{"compound": "CsMnF₄", "space_group": "Pmma, #51", "method": "r2SCAN+U", "density [g/cm³]": 4.39}